## La4GeS2 in Cmcm
r2SCAN+rVV10 results
occupation n_4p per Ge atom: 3.0
Ge 4p-band center vs. EF (occupied states): -1.61 eV
occupation n_3p per S atom: 4.4
S 3p-band center vs. EF (occupied states): -4.53 eV

## Al2Ba4NaB8O18Br3 in P4_2nm
DFT (r2SCAN) results
occupation n_2p per O atom: 5.0
O 2p-band center vs. VBM (occupied states): -3.98 eV
occupation n_4p per Br atom: 5.7
Br 4p-band center vs. VBM (occupied states): -1.89 eV

## BeSeO3·H2O in P2_12_12_1
DFT (r2SCAN) results
occupation n_1s per H atom: 0.4
H 1s-band center vs. VBM (occupied states): -7.19 eV
occupation n_4p per Se atom: 2.1
Se 4p-band center vs. VBM (occupied states): -4.55 eV
occupation n_2p per O atom: 4.9
O 2p-band center vs. VBM (occupied states): -3.00 eV

## BiScS2 in P3m1
r2SCAN+rVV10 results
occupation n_6s per Bi atom: 1.9
Bi 6s-band center vs. EF (occupied states): -10.97 eV
occupation n_6p per Bi atom: 2.7
Bi 6p-band center vs. EF (occupied states): -2.98 eV
occupation n_3d per Sc atom: 1.6
occupation n_3p per S atom: 4.8

## PdRhNi2Si2 in P4mm
DFT (r2SCAN) results
occupation n_3d per Ni atom: 8.9
Ni 3d-band center vs. EF (occupied states): -2.23 eV
occupation n_4d per Rh atom: 8.5
Rh 4d-band center vs. EF (occupied states): -2.61 eV
occupation n_4d per Pd atom: 9.3
Pd 4d-band center vs. EF (occupied states): -3.78 eV

## AlLa3Se6 in Cmc2_1
r2SCAN+rVV10 results
occupation n_5d per La atom: 1.7
occupation n_4f per La atom: 0.2
La 4f-band center vs. VBM (occupied states): -1.09 eV
occupation n_3p per Al atom: 1.7
occupation n_4p per Se atom: 4.7
Se 4p-band center vs. VBM (occupied states): -1.76 eV

## Bi2CuBa in Cmcm
r2SCAN+rVV10 results
occupation n_6p per Bi atom: 3.9
Bi 6p-band center vs. EF (occupied states): -2.61 eV

## Ti4V9Al11 in Cmmm
DFT (r2SCAN) results
occupation n_3d per Ti atom: 3.0
Ti 3d-band center vs. EF (occupied states): -1.47 eV
occupation n_3d per V atom: 4.0
V 3d-band center vs. EF (occupied states): -1.81 eV
occupation n_3p per Al atom: 2.4
Al 3p-band center vs. EF (occupied states): -3.51 eV